MACE-MPA-0 (machine-learned potential) run on MnOsSi4 (space group P4/mmm) finished: ΔH_f = -0.29 eV per atom